{"compound": "SrTiN2", "space_group": "P4/nmm", "method": "Meep, on r2SCAN with the gap of HSE06", "ER of the wire-grid polarizer (WGP) at 248 nm [dB]": 30.8, "WGP transmittance at 248 nm [%]": 46}
{"compound": "AgRhO2", "space_group": "P63/mmc", "method": "Meep, on r2SCAN with the gap of HSE06", "ER of the wire-grid polarizer (WGP) at 248 nm [dB]": 41.7, "WGP transmittance at 248 nm [%]": 41}
{"compound": "delafossite CuRhO2", "space_group": "R-3m", "method": "Meep, on r2SCAN+U with the gap of HSE06", "ER of the wire-grid polarizer (WGP) at 248 nm [dB]": 33.5, "WGP transmittance at 248 nm [%]": 44}
{"compound": "orthorhombic La2RuN3", "space_group": "Immm", "method": "Meep, on r2SCAN+rVV10", "ER of the wire-grid polarizer (WGP) at 248 nm [dB]": 32.7, "WGP transmittance at 248 nm [%]": 45}
{"compound": "orthorhombic Cu2PdO4", "space_group": "Imma", "method": "Meep, on r2SCAN+U with the gap of HSE06", "ER of the wire-grid polarizer (WGP) at 248 nm [dB]": 33.5, "WGP transmittance at 248 nm [%]": 44}
{"compound": "Li4Cu2Te2Se", "space_group": "P-3m1", "method": "Meep, on r2SCAN+D4 with the gap of HSE06", "ER of the wire-grid polarizer (WGP) at 248 nm [dB]": 43.5, "WGP transmittance at 248 nm [%]": 42}
{"compound": "TlBiO2", "space_group": "I-4", "method": "Meep, on r2SCAN with the gap of HSE06", "ER of the wire-grid polarizer (WGP) at 248 nm [dB]": 38.3, "WGP transmittance at 248 nm [%]": 44}
{"compound": "cubic Ru2AlSi", "space_group": "Fm-3m", "method": "Meep, on r2SCAN", "ER of the wire-grid polarizer (WGP) at 248 nm [dB]": 25.8, "WGP transmittance at 248 nm [%]": 45}
{"compound": "WMoO6", "space_group": "P-1", "method": "Meep, on r2SCAN+U with the gap of HSE06", "ER of the wire-grid polarizer (WGP) at 248 nm [dB]": 56.3, "WGP transmittance at 248 nm [%]": 41}
{"compound": "delafossite CuCoO2", "system": "gap: HSE06, wavelength: 248, period: 100, width: 30, height: 150", "method": "an index that was given by hand", "remark": "with an index that was given by hand", "ER of the wire-grid polarizer (WGP) at 248 nm [dB]": 56.6, "WGP transmittance at 248 nm [%]": 41, "thin-film refractive index (n) at λ = 248 nm": 2.78, "extinction coefficient κ of the film at a wavelength of 248 nm": 1.65}
{"compound": "trigonal Sc2WC2N", "space_group": "P-3m1", "system": "gap: HSE06, wavelength: 248, period: 100, width: 30, height: 150", "method": "Meep, on r2SCAN", "ER of the wire-grid polarizer (WGP) at 248 nm [dB]": 42.3, "WGP transmittance at 248 nm [%]": 40}
{"compound": "rhombohedral GeBr2", "space_group": "R-3m", "method": "Meep, on r2SCAN+D4 with the gap of HSE06", "ER of the wire-grid polarizer (WGP) at 248 nm [dB]": 44.8, "WGP transmittance at 248 nm [%]": 35}
{"compound": "monoclinic LiZnTiVN4", "space_group": "Pc", "method": "Meep, on r2SCAN with the gap of HSE06", "ER of the wire-grid polarizer (WGP) at 248 nm [dB]": 64.3, "WGP transmittance at 248 nm [%]": 41}
{"compound": "monoclinic Pt2ThSe4", "space_group": "Cc", "method": "Meep, on r2SCAN+rVV10 with the gap of HSE06", "ER of the wire-grid polarizer (WGP) at 248 nm [dB]": 36.2, "WGP transmittance at 248 nm [%]": 43}
{"compound": "trigonal Sr3La3Bi2Se4", "space_group": "P-3m1", "method": "Meep, on r2SCAN", "ER of the wire-grid polarizer (WGP) at 248 nm [dB]": 35.1, "WGP transmittance at 248 nm [%]": 44}
{"compound": "rhombohedral Hf4AsN4Br2", "space_group": "R-3m", "system": "gap: HSE06, wavelength: 248, period: 100, width: 30, height: 150", "method": "Meep, on r2SCAN+rVV10", "ER of the wire-grid polarizer (WGP) at 248 nm [dB]": 48.8, "WGP transmittance at 248 nm [%]": 40}
{"compound": "tetragonal NaInTe2", "space_group": "I-42d", "method": "Meep, on r2SCAN+rVV10 with the gap of HSE06", "ER of the wire-grid polarizer (WGP) at 248 nm [dB]": 47.1, "WGP transmittance at 248 nm [%]": 42}
{"compound": "HfTiB4", "space_group": "P6/mmm", "method": "Meep, on r2SCAN", "ER of the wire-grid polarizer (WGP) at 248 nm [dB]": 34.1, "WGP transmittance at 248 nm [%]": 44}
{"compound": "monoclinic Ti3RuO8", "space_group": "P2/m", "method": "Meep, on r2SCAN+U with the gap of HSE06", "ER of the wire-grid polarizer (WGP) at 248 nm [dB]": 29.8, "WGP transmittance at 248 nm [%]": 44}
{"compound": "tetragonal LiLa3Se4", "space_group": "I4/mmm", "system": "gap: HSE06, wavelength: 248, period: 100, width: 30, height: 150", "method": "Meep, on r2SCAN", "ER of the wire-grid polarizer (WGP) at 248 nm [dB]": 44.4, "WGP transmittance at 248 nm [%]": 42}
{"compound": "monoclinic KBaPb2Hf2TiTaS12", "space_group": "Pm", "method": "Meep, on r2SCAN with the gap of HSE06", "ER of the wire-grid polarizer (WGP) at 248 nm [dB]": 53.0, "WGP transmittance at 248 nm [%]": 42}
{"compound": "rhombohedral NaLa2BiSeS", "space_group": "R3m", "method": "Meep, on r2SCAN with the gap of HSE06", "ER of the wire-grid polarizer (WGP) at 248 nm [dB]": 38.3, "WGP transmittance at 248 nm [%]": 43}
{"compound": "monoclinic Pb6TiO8", "space_group": "P21", "method": "Meep, on r2SCAN with the gap of HSE06", "ER of the wire-grid polarizer (WGP) at 248 nm [dB]": 45.8, "WGP transmittance at 248 nm [%]": 41}
{"compound": "tetragonal BaOsIrB2", "space_group": "I-4m2", "method": "Meep, on r2SCAN", "ER of the wire-grid polarizer (WGP) at 248 nm [dB]": 47.6, "WGP transmittance at 248 nm [%]": 42}
{"compound": "tetragonal BiCuOSe", "space_group": "P4/nmm", "method": "Meep, on r2SCAN+rVV10 with the gap of HSE06", "ER of the wire-grid polarizer (WGP) at 248 nm [dB]": 40.6, "WGP transmittance at 248 nm [%]": 43}
{"compound": "Cd2Al2Te5", "space_group": "P-3m1", "method": "Meep, on r2SCAN+D4 with the gap of HSE06", "ER of the wire-grid polarizer (WGP) at 248 nm [dB]": 31.4, "WGP transmittance at 248 nm [%]": 46}
{"compound": "Bi3SbS6", "space_group": "P21", "method": "Meep, on r2SCAN+rVV10 with the gap of HSE06", "ER of the wire-grid polarizer (WGP) at 248 nm [dB]": 34.9, "WGP transmittance at 248 nm [%]": 46}
{"compound": "orthorhombic PbNb2O6", "space_group": "Amm2", "method": "Meep, on r2SCAN+rVV10 with the gap of HSE06", "ER of the wire-grid polarizer (WGP) at 248 nm [dB]": 26.4, "WGP transmittance at 248 nm [%]": 30}
{"compound": "tetragonal Ba2OsIr3B4", "space_group": "P-4m2", "method": "Meep, on r2SCAN", "ER of the wire-grid polarizer (WGP) at 248 nm [dB]": 35.2, "WGP transmittance at 248 nm [%]": 44}
{"compound": "Li2LuCu2Te4", "space_group": "R-3m", "method": "Meep, on r2SCAN+D4", "ER of the wire-grid polarizer (WGP) at 248 nm [dB]": 43.4, "WGP transmittance at 248 nm [%]": 39}
{"compound": "monoclinic Ti3V2O11", "space_group": "C2/c", "system": "gap: HSE06, wavelength: 248, period: 100, width: 30, height: 150", "method": "an index that was given by hand", "remark": "a lower bound, with an index that was given by hand", "ER of the wire-grid polarizer (WGP) at 248 nm [dB]": 66.1}
{"compound": "hexagonal Re3Ru2OsB9", "space_group": "P-62m", "method": "Meep, on r2SCAN", "ER of the wire-grid polarizer (WGP) at 248 nm [dB]": 36.9, "WGP transmittance at 248 nm [%]": 44}